{"compound": "Ba2YInTe5", "space_group": "Cmc21", "system": "temp. 300 K", "method": "r2SCAN+rVV10", "median heat-carrier speed in the most thermally conductive direction [km s⁻¹]": 1.2, "κ-weighted median phonon lifetime for transport along the most conductive direction [ps]": 12}
{"compound": "Zr2Al4C5", "space_group": "R-3m", "system": "temp. 600 K", "method": "DFT-r2SCAN", "median group velocity of heat-carrying phonons along the direction of lowest thermal conductivity [km s⁻¹]": 3.2, "median heat-carrier lifetime in the least thermally conductive direction [ps]": 6.7}